Calculated properties

Compound	Space group	Case	Functional	Result
Ge1 H6 Sr1	R-3m	-	hybrid DFT (HSE06)	cell parameter a 6.740 Å; c-axis length 6.310 Å; mass density 3.337 g/cm³; avg. NN distance rNN 1.780 Å; mean bond length at the Ge site for 6-fold coordination 1.673 Å
Ge2 Si3	Imma	Ga-on-Si substitution (site 1 of 3), doped with 16.7% gallium	DFT (r2SCAN)	cell parameter a 3.902 Å; unit-cell edge length b 3.889 Å; c-axis length 28.26 Å; average distance from the impurity site to the 4 nearest atoms 2.462 Å; change in average atomic volume 1.672 %
Cu3 K1 Na2 P2	R-3m	Sr-on-Na substitution, 1 out of 8	DFT (r2SCAN)	cell parameter a 5.300 Å; c-axis length 19.42 Å; average distance from the impurity site to the 14 nearest atoms 3.265 Å; change in average atomic volume 1.175 %
Ge1 O5 Sr1 Zr1	C2/c	-	DFT (r2SCAN)	cell parameter a 6.986 Å; unit-cell edge length b 9.364 Å; c-axis length 7.526 Å